TiN (Fm-3m), open step along [11-2] on the N-ended (111) surface, unreconstructed, one layer high, from the vicinal (243) surface with terraces 8.9 Å wide, lowest-energy edge termination in PBEsol at midway chemical potentials, whose least coordinated atom is N with 3 neighbours, with 1 fewer N atom per period than the crystal and its terraces would have by RPBE on rescaled PBEsol geometries (remark: such dipoles came out smaller than the few measured ones) → step-induced dipole moment μ per edge repeat (μ > 0 lowers the work function) 2.517 D
Pt (Fm-3m), step along [011] on the (100) surface, unreconstructed, one layer high, from the vicinal (11 -1 1) surface with terraces 15.2 Å wide by RPBE on rescaled PBEsol geometries (remark: rough, as it depends on the slab's thickness; such dipoles came out smaller than the few measured ones) → step-induced dipole moment μ per edge repeat (μ > 0 lowers the work function) 0.047 D